Computed values

Calculations on Sr$_{2}$BN$_{2}$Br (R$\bar{3}$m, No. 166) with r2SCAN meta-GGA yield a shear modulus μ of 17 GPa and an E-modulus of 47 GPa.

Calculations on C11b Zr$_{2}$Pd with r2SCAN meta-GGA yield a shear modulus μ of 50 GPa and an E-modulus of 133 GPa.

With r2SCAN meta-GGA, we obtain for SmOs$_{2}$Si$_{2}$ (I4/mmm, No. 139) a shear modulus μ of 94 GPa and an E-modulus of 238 GPa.

Calculations on Ag$_{8}$ZnAl$_{7}$O$_{16}$ (R$\bar{3}$m, No. 166) with r2SCAN meta-GGA yield a shear modulus μ of 57 GPa and an E-modulus of 155 GPa.

Calculations on SrCo$_{2}$O$_{4}$ (Pnma, No. 62) with r2SCAN meta-GGA yield a shear modulus μ of 113 GPa and an E-modulus of 284 GPa.

Calculations on LiMg2GaTe4 (Pmn21) with r²SCAN+rVV10 yield a shear modulus μ of 13 GPa and an E-modulus of 35 GPa.

Calculations on Hf$_{3}$Os$_{4}$Ga (Im$\bar{3}$m, No. 229) with r2SCAN meta-GGA yield a shear modulus μ of 119 GPa and an E-modulus of 306 GPa.

Calculations on Lu$_{6}$Mg$_{5}$Ge$_{5}$O$_{24}$ (I$\bar{4}$2d, No. 122) with r2SCAN meta-GGA yield a shear modulus μ of 84 GPa and an E-modulus of 213 GPa.

With r2SCAN meta-GGA, we obtain for Zr$_{2}$BeGe$_{2}$SiSe (P4/nmm, No. 129) a shear modulus μ of 82 GPa and an E-modulus of 200 GPa.

With DFT (PBEsol), we obtain for Ag$_{4}$Cd$_{2}$Al$_{3}$ (R3m, No. 160) a shear modulus μ of 38 GPa and an E-modulus of 102 GPa.

With r²SCAN+rVV10, we obtain for lithium digermanate (Ccc2, No. 37) a shear modulus μ of 38 GPa and an E-modulus of 96 GPa.

Calculations on tetragonal Co₂NdSi₂ (I4/mmm) with r2SCAN meta-GGA yield a shear modulus μ of 98 GPa and an E-modulus of 238 GPa.